Task: estimate the DFT (r2SCAN) result for tetragonal Pd5BiSe (palladium bismuth selenide) (space group P4/mmm).
Answer: Pd 4d orbital occupancy per atom 9.3, centroid of the occupied Pd 4d PDOS (EF = 0) -2.80 eV, Bi 6s orbital occupancy per atom 1.8, centroid of the occupied Bi 6s PDOS (EF = 0) -11.16 eV, Bi 6p orbital occupancy per atom 3.0 and centroid of the occupied Bi 6p PDOS (EF = 0) -4.27 eV

Q: What does DFT (r2SCAN) give for tetragonal BaWS4 (barium tungsten sulfide) (space group I41/a)?
A: The electronic band gap at the r2SCAN level without SOC is 1.74 eV.

Q: What does DFT (r2SCAN) give for Mg2Pd2Bi (space group P4/mbm)?
A: The lightness (L*) is 88, the redness (a*) is -2, the CIELAB b* (+ yellow, − blue) is 8 and the chroma (C*ab) is 8.

Q: What does DFT (r2SCAN) give for trigonal NdFr3Sb2O6 (space group P-3m1)?
A: The VB1–VB2 splitting is 0.66 eV.

Q: What does r2SCAN+rVV10 shifted to the HSE06 gap give for tetragonal NbRb2Br2Cl4 (space group I4/mmm)?
A: The long-wavelength limit of the optical refractive index n∞ is 1.94, the ion-clamped dielectric constant is 3.75, the index of refraction at 589 nm is 1.70, the birefringence Δn at long wavelengths is 0.085, the birefringence at 589 nm is 0.180 and the direct optical absorption onset E_onset at 1 μm⁻¹ is 1.67 eV.

Q: What does DFT (r2SCAN) give for rhombohedral Sr3Pd7B2 (strontium palladium boride) (space group R-3m)?
A: The ΔEf is -0.60 eV atom⁻¹.

Q: What does DFT (r2SCAN) give for Y3Mg3CuAuZn (space group P-6)?
A: The Bader volume averaged over Y sites is 18.0 Å³, the Bader volume averaged over Mg sites is 9.0 Å³, the Bader volume averaged over Cu sites is 40.9 Å³, the Bader volume averaged over Au sites is 40.8 Å³ and the Bader volume averaged over Zn sites is 37.2 Å³.

Q: What does DFT (r2SCAN) give for AuSn2P (space group R-3m)?
A: The Bader volume averaged over Au sites is 25.5 Å³, the Bader volume averaged over Sn sites is 20.0 Å³ and the Bader volume averaged over P sites is 23.1 Å³.

Task: estimate the DFT (r2SCAN) result for triclinic VAg2BaSeS3 (space group P1).
Answer: average QTAIM charge of Ag 0.36 e, average QTAIM charge of Ba 1.52 e, average QTAIM charge of V 1.54 e, average QTAIM charge of Se -0.88 e and average QTAIM charge of S -0.97 e

Q: What does DFT (r2SCAN) give for tetragonal Ni12CuSb3 (nickel copper antimonide) (space group P4/mmm)?
A: The DOS(EF) is 0.40 per eV per atom.

Q: What does DFT (r2SCAN) give for Ba3H2As4O14 (space group C2/c)?
A: The G-modulus is 22.2 GPa, the Young's modulus is 57.0 GPa, the Poisson's coefficient ν is 0.28, the calculated density is 4.48 g/cm^3, the inverse volume compressibility is 42.4 GPa and the universal anisotropy is 0.51.

Task: estimate the DFT (r2SCAN) result for tetragonal NiPt2Zn3 intermetallic (space group P4/mmm).
Answer: Ni 3d orbital occupancy per atom 9.1, centroid of the occupied Ni 3d PDOS (EF = 0) -1.70 eV, Pt 5d orbital occupancy per atom 9.3, centroid of the occupied Pt 5d PDOS (EF = 0) -3.49 eV, Zn 3d orbital occupancy per atom 10 and centroid of the occupied Zn 3d PDOS (EF = 0) -7.44 eV

Q: What does DFT (r2SCAN) give for tetragonal LaPt3As (lanthanum platinum arsenide) (space group I4mm)?
A: The bandgap calculated with spin–orbit coupling (SOC) is 0.00 eV.

Task: estimate the DFT (r2SCAN) result for RaTl3 (space group P63/mmc).
Answer: Ra-6d N(EF) per eV per Ra atom 0.67, Tl-6s N(EF) per eV per Tl atom 0.035 and Tl-6p N(EF) per eV per Tl atom 0.45

Q: What does DFT (r2SCAN) give for HfMn3Rh4 (space group Im-3m)?
A: The ε′(633 nm) is -0.36 and the imaginary permittivity ε″ at 633 nm is 17.

Q: What does r2SCAN+rVV10 give for tetragonal TaCs2SI5 (space group I4mm)?
A: The average QTAIM charge of Cs is 0.84 e, the average QTAIM charge of Ta is 1.97 e, the average QTAIM charge of S is -0.81 e and the average QTAIM charge of I is -0.57 e.